According to rev-vdW-DF2, N(CH3)2 on the (110) surface of molybdenum precovered with 10.7 oxygen atoms per nm² (supercell area of 1.12 nm²) (remark: the layer has a lower arrangement that the search missed) has a smallest bond length between H of the adsorbate and Mo of the surface of 2.14 Å, a smallest bond length between N of the adsorbate and Mo of the surface of 2.12 Å, a longest C-H bond length in the adsorbate of 1.12 Å and a longest C-N bond length in the adsorbate of 1.48 Å.